Simulation summary

Task: estimate the r2SCAN result for layered perovskite Ti2Pr2O7 (remark: 4f moments left out).
Answer: net magnetic moment 0.00 μB per atom

Q: What does r2SCAN give for monoclinic Zr2Hf5N2 (C2/m)?
A: The net magnetic moment is 0.00 μB per atom.

Task: estimate the r2SCAN+rVV10 result for Cu2CdSnTe3Se (Cm).
Answer: net magnetic moment 0.00 μB per atom

Task: estimate the r2SCAN+U+rVV10 result for tetragonal TiFeSbO6 (P4_2nm).
Answer: net magnetic moment 0.00 μB per atom

Task: estimate the r2SCAN result for tetragonal RhNi12Fe3 (P4/mmm).
Answer: net magnetic moment 1.21 μB per atom

Task: estimate the PBEsol result for Sc3Fe2Si3 (Cmcm).
Answer: net magnetic moment 0.00 μB per atom

Q: What does vdW-DF3-opt2 give for rhombohedral InGeTe (R-3m)?
A: The net magnetic moment is 0.00 μB per atom.

Task: estimate the r2SCAN+rVV10 result for orthorhombic Cu2SiSeS2 (Imm2).
Answer: net magnetic moment 0.00 μB per atom

Task: estimate the r2SCANh result for Ag2ZnSiSe4 (I-4).
Answer: net magnetic moment 0.00 μB per atom

Task: estimate the r2SCAN result for tetragonal Pt3OsSc4 (P4/mmm).
Answer: net magnetic moment 0.00 μB per atom

Task: estimate the r2SCAN result for dmitryivanovite (Al2CaO4).
Answer: net magnetic moment 0.00 μB per atom

Q: What does r2SCAN give for CuScSe2 (R3m)?
A: The net magnetic moment is 0.00 μB per atom.